{"compound": "tetragonal Sc4In", "space_group": "I4/mmm", "method": "DFT (r2SCAN)", "partial DOS of Sc 3d states at E_F per eV and Sc atom": 0.58, "partial DOS of In 5s states at E_F per eV and In atom": 0.017, "partial DOS of In 5p states at E_F per eV and In atom": 0.18}
{"compound": "orthorhombic Sc2Pt3", "space_group": "Fdd2", "method": "DFT (r2SCAN)", "partial DOS of Sc 3d states at E_F per eV and Sc atom": 0.41, "partial DOS of Pt 5d states at E_F per eV and Pt atom": 0.14}
{"compound": "monoclinic ScHfTa2C4", "space_group": "P2/m", "method": "DFT (r2SCAN)", "partial DOS of Sc 3d states at E_F per eV and Sc atom": 0.15, "partial DOS of Hf 5d states at E_F per eV and Hf atom": 0.19, "partial DOS of Ta 5d states at E_F per eV and Ta atom": 0.27, "partial DOS of C 2p states at E_F per eV and C atom": 0.14}
{"compound": "monoclinic CsK2Te2", "space_group": "P21/m", "method": "r²SCAN+rVV10", "partial DOS of Te 5s states at E_F per eV and Te atom": 0.009, "partial DOS of Te 5p states at E_F per eV and Te atom": 0.11}
{"compound": "rhombohedral tin triphosphide", "space_group": "R-3m", "method": "DFT (r2SCAN)", "partial DOS of Sn 5s states at E_F per eV and Sn atom": 0.15, "partial DOS of Sn 5p states at E_F per eV and Sn atom": 0.18, "partial DOS of P 3p states at E_F per eV and P atom": 0.14}
{"compound": "tetragonal GdTl", "space_group": "P4/mmm", "method": "DFT (r2SCAN)", "partial DOS of Gd 5d states at E_F per eV and Gd atom": 0.77, "partial DOS of Gd 4f states at E_F per eV and Gd atom": 0.044, "partial DOS of Tl 6s states at E_F per eV and Tl atom": 0.038, "partial DOS of Tl 6p states at E_F per eV and Tl atom": 0.33}
{"compound": "monoclinic MnZnSb", "space_group": "P21/m", "method": "DFT (r2SCAN)", "partial DOS of Mn 3d states at E_F per eV and Mn atom": 0.72, "partial DOS of Zn 3d states at E_F per eV and Zn atom": 0.008, "partial DOS of Sb 5s states at E_F per eV and Sb atom": 0.015, "partial DOS of Sb 5p states at E_F per eV and Sb atom": 0.21}
{"compound": "monoclinic La4Sb2O", "space_group": "P21/m", "method": "r²SCAN+rVV10", "partial DOS of La 5d states at E_F per eV and La atom": 0.83, "partial DOS of La 4f states at E_F per eV and La atom": 0.087, "partial DOS of Sb 5s states at E_F per eV and Sb atom": 0.007, "partial DOS of Sb 5p states at E_F per eV and Sb atom": 0.083, "partial DOS of O 2p states at E_F per eV and O atom": 0.048}
{"compound": "monoclinic nickel(III) sulfate", "space_group": "C2/c", "method": "r²SCAN+U", "partial DOS of Ni 3d states at E_F per eV and Ni atom": 0.18, "partial DOS of S 3p states at E_F per eV and S atom": 0.003, "partial DOS of O 2p states at E_F per eV and O atom": 0.35}
{"compound": "tetragonal bismuth dioxide", "space_group": "I4/m", "method": "DFT (r2SCAN)", "partial DOS of Bi 6s states at E_F per eV and Bi atom": 0.33, "partial DOS of Bi 6p states at E_F per eV and Bi atom": 0.043, "partial DOS of O 2p states at E_F per eV and O atom": 0.43}
{"compound": "trigonal Cs3RbTl2F9", "space_group": "P-3m1", "method": "DFT (r2SCAN)", "partial DOS of Tl 6s states at E_F per eV and Tl atom": 0.46, "partial DOS of Tl 6p states at E_F per eV and Tl atom": 0.038, "partial DOS of F 2p states at E_F per eV and F atom": 0.064}
{"compound": "monoclinic V8Mn2Fe", "space_group": "C2/m", "method": "DFT (r2SCAN)", "partial DOS of V 3d states at E_F per eV and V atom": 0.48, "partial DOS of Mn 3d states at E_F per eV and Mn atom": 0.31, "partial DOS of Fe 3d states at E_F per eV and Fe atom": 0.30}
{"compound": "ScHfZn", "space_group": "I4mm", "method": "DFT (r2SCAN)", "partial DOS of Sc 3d states at E_F per eV and Sc atom": 0.99, "partial DOS of Hf 5d states at E_F per eV and Hf atom": 0.98, "partial DOS of Zn 3d states at E_F per eV and Zn atom": 0.010}
{"compound": "V5GeB2", "space_group": "I4/mcm", "method": "DFT (r2SCAN)", "partial DOS of V 3d states at E_F per eV and V atom": 0.64, "partial DOS of Ge 4s states at E_F per eV and Ge atom": 0.010, "partial DOS of Ge 4p states at E_F per eV and Ge atom": 0.032, "partial DOS of B 2p states at E_F per eV and B atom": 0.054}
{"compound": "hexagonal LaZnGa", "space_group": "P63/mmc", "method": "DFT (r2SCAN)", "partial DOS of La 5d states at E_F per eV and La atom": 0.75, "partial DOS of La 4f states at E_F per eV and La atom": 0.044, "partial DOS of Zn 3d states at E_F per eV and Zn atom": 0.012, "partial DOS of Ga 4s states at E_F per eV and Ga atom": 0.005, "partial DOS of Ga 4p states at E_F per eV and Ga atom": 0.25}
{"compound": "TiMn2P12", "space_group": "C2/c", "method": "DFT (r2SCAN)", "partial DOS of Ti 3d states at E_F per eV and Ti atom": 0.94, "partial DOS of Mn 3d states at E_F per eV and Mn atom": 0.16, "partial DOS of P 3p states at E_F per eV and P atom": 0.030}
{"compound": "monoclinic Zr2TiN2", "space_group": "C2/m", "method": "DFT (r2SCAN)", "partial DOS of Zr 4d states at E_F per eV and Zr atom": 0.46, "partial DOS of Ti 3d states at E_F per eV and Ti atom": 0.63, "partial DOS of N 2p states at E_F per eV and N atom": 0.062}
{"compound": "monoclinic LaY2ScBi4", "space_group": "P2/m", "method": "r²SCAN+rVV10", "partial DOS of La 5d states at E_F per eV and La atom": 0.15, "partial DOS of La 4f states at E_F per eV and La atom": 0.034, "partial DOS of Y 4d states at E_F per eV and Y atom": 0.14, "partial DOS of Sc 3d states at E_F per eV and Sc atom": 0.16, "partial DOS of Bi 6s states at E_F per eV and Bi atom": 0.001, "partial DOS of Bi 6p states at E_F per eV and Bi atom": 0.081}
{"compound": "rhombohedral Cs2MgU3O12", "space_group": "R-3m", "method": "DFT (r2SCAN)", "partial DOS of U 6d states at E_F per eV and U atom": 0.014, "partial DOS of U 5f states at E_F per eV and U atom": 0.41, "partial DOS of O 2p states at E_F per eV and O atom": 0.64}
{"compound": "rhombohedral Y2SnSe", "space_group": "R-3m", "method": "r²SCAN+rVV10", "partial DOS of Y 4d states at E_F per eV and Y atom": 0.29, "partial DOS of Sn 5s states at E_F per eV and Sn atom": 0.001, "partial DOS of Sn 5p states at E_F per eV and Sn atom": 0.32, "partial DOS of Se 4p states at E_F per eV and Se atom": 0.049}
{"compound": "tetragonal Ni7InAs2", "space_group": "I4/mmm", "method": "DFT (r2SCAN)", "partial DOS of Ni 3d states at E_F per eV and Ni atom": 0.56, "partial DOS of In 5s states at E_F per eV and In atom": 0.062, "partial DOS of In 5p states at E_F per eV and In atom": 0.14, "partial DOS of As 4s states at E_F per eV and As atom": 0.027, "partial DOS of As 4p states at E_F per eV and As atom": 0.36}
{"compound": "tetragonal Ce2MgCu2", "space_group": "P4/mbm", "method": "DFT (r2SCAN)", "partial DOS of Ce 5d states at E_F per eV and Ce atom": 1.03, "partial DOS of Ce 4f states at E_F per eV and Ce atom": 0.85, "partial DOS of Cu 3d states at E_F per eV and Cu atom": 0.054}
{"compound": "cubic HfCo4Zn", "space_group": "F-43m", "method": "DFT (r2SCAN)", "partial DOS of Hf 5d states at E_F per eV and Hf atom": 0.46, "partial DOS of Co 3d states at E_F per eV and Co atom": 1.40, "partial DOS of Zn 3d states at E_F per eV and Zn atom": 0.013}
{"compound": "Sm4Pd10In21", "space_group": "C2/m", "method": "DFT (r2SCAN)", "partial DOS of Sm 5d states at E_F per eV and Sm atom": 0.59, "partial DOS of Pd 4d states at E_F per eV and Pd atom": 0.17, "partial DOS of In 5s states at E_F per eV and In atom": 0.051, "partial DOS of In 5p states at E_F per eV and In atom": 0.25}
{"compound": "Ba2Pt2In", "space_group": "Immm", "method": "DFT (r2SCAN)", "partial DOS of Ba 5d states at E_F per eV and Ba atom": 0.51, "partial DOS of Pt 5d states at E_F per eV and Pt atom": 0.28, "partial DOS of In 5s states at E_F per eV and In atom": 0.056, "partial DOS of In 5p states at E_F per eV and In atom": 0.83}
{"compound": "orthorhombic La3Pd2In9", "space_group": "Immm", "method": "DFT (r2SCAN)", "partial DOS of La 5d states at E_F per eV and La atom": 0.71, "partial DOS of La 4f states at E_F per eV and La atom": 0.070, "partial DOS of Pd 4d states at E_F per eV and Pd atom": 0.17, "partial DOS of In 5s states at E_F per eV and In atom": 0.055, "partial DOS of In 5p states at E_F per eV and In atom": 0.17}
{"compound": "Pt4Sb", "space_group": "Imma", "method": "DFT (r2SCAN)", "partial DOS of Pt 5d states at E_F per eV and Pt atom": 0.48, "partial DOS of Sb 5s states at E_F per eV and Sb atom": 0.053, "partial DOS of Sb 5p states at E_F per eV and Sb atom": 0.21}
{"compound": "orthorhombic ordered Hf0.5Zr0.5AsSe", "space_group": "Imm2", "method": "DFT (r2SCAN)", "partial DOS of Hf 5d states at E_F per eV and Hf atom": 0.20, "partial DOS of Zr 4d states at E_F per eV and Zr atom": 0.22, "partial DOS of As 4s states at E_F per eV and As atom": 0.003, "partial DOS of As 4p states at E_F per eV and As atom": 0.13, "partial DOS of Se 4p states at E_F per eV and Se atom": 0.053}
{"compound": "monoclinic Ag5TeO4", "space_group": "C2/m", "method": "DFT (r2SCAN)", "partial DOS of Ag 4d states at E_F per eV and Ag atom": 0.026, "partial DOS of Te 5s states at E_F per eV and Te atom": 0.035, "partial DOS of Te 5p states at E_F per eV and Te atom": 0.005, "partial DOS of O 2p states at E_F per eV and O atom": 0.031}
{"compound": "orthorhombic CaMg7Al5", "space_group": "Imm2", "method": "DFT (r2SCAN)", "partial DOS of Ca 3d states at E_F per eV and Ca atom": 0.44, "partial DOS of Al 3p states at E_F per eV and Al atom": 0.37}
{"compound": "La3CoSn7", "space_group": "Amm2", "method": "DFT (r2SCAN)", "partial DOS of La 5d states at E_F per eV and La atom": 0.39, "partial DOS of La 4f states at E_F per eV and La atom": 0.081, "partial DOS of Co 3d states at E_F per eV and Co atom": 0.71, "partial DOS of Sn 5s states at E_F per eV and Sn atom": 0.041, "partial DOS of Sn 5p states at E_F per eV and Sn atom": 0.25}
{"compound": "orthorhombic Nb4Fe3Si5", "space_group": "Amm2", "method": "DFT (r2SCAN)", "partial DOS of Nb 4d states at E_F per eV and Nb atom": 0.47, "partial DOS of Fe 3d states at E_F per eV and Fe atom": 0.74, "partial DOS of Si 3p states at E_F per eV and Si atom": 0.072}